First-principles data

Task: estimate the DFT (LDA) result for Ni2Pt (I4/mmm, tetragonal).
Answer: density of states within about 0.2 eV of the Fermi level 1.708 states/eV per atom, mean Fermi velocity 2.704 10⁵ m/s, spin polarisation near the Fermi level -69.00 % and largest spin moment on one atom 0.719 μB

Task: estimate the r2SCAN+rVV10 result for Fe4SbAs (P4mm) (-3.6% biaxial strain in the (110) plane).
Answer: density of states within about 0.2 eV of the Fermi level 0.647 states/eV per atom, spin polarisation near the Fermi level -28.60 % and largest spin moment on one atom 2.719 μB